Simulation summary

| crystal | symmetry | case | method | result |
|---|---|---|---|---|
| BiHf$_2$ | I4/mmm | - | r²SCAN | density of states within about 0.4 eV of the Fermi level 0.757 states/eV per atom |
| monoclinic germanium oxide | P2$_1$/c | (001) surface, 7.0 Å thick film | rigid-ion Morse (force field) | surface energy 2.00 J/m² |